DFT results

r²SCAN gives Fe3Mn3NiPd (space group Cmcm) a DOS near EF (about ±0.4 eV) of 0.661 states/eV per atom, a spin polarisation of the electronic states near the Fermi level of -59.75 % and a largest local magnetic moment (spin contribution) of 3.590 μB.